purple plague (AuAl2) (space group Fm-3m), S at a vacancy trap on the Au sublattice, S next to 8 Al; RPBE on rescaled r²SCAN geometries (remark: not checked against measurements; the lowest interstitial has a host atom off its site, which may take a high barrier to reach; in the undisturbed crystal it would dissolve less, bind to vacancies more strongly and perhaps move faster); vacancy trapping energy of interstitial sulfur neglecting zero-point energy (positive when trapping is favorable): 2.77 eV; trapping energy of interstitial sulfur at the vacancy (positive if trapping is favourable, including r2SCAN zero-point energy): 2.79 eV